Simulation summary

MgIr2Sn2 (P-3m1), +1.5% biaxial strain in the (11-20) plane
functional: HSE06
average volume per atom: 18.9 A^3/atom